Simulation summary

Hf(NEtMe)4 adsorbed on bare Pd(111), coverage 0.61 per nm², intact; r²SCAN+rVV10; shortest interfacial Hf-Pd bond, adsorbate Hf to substrate Pd 2.79 Å; shortest interfacial N-Pd bond, adsorbate N to substrate Pd 2.19 Å; largest change in Hf-N bond length on adsorption 0.133 Å; largest change in C-N bond length on adsorption 0.031 Å; largest Δr(C–C) upon adsorption -0.013 Å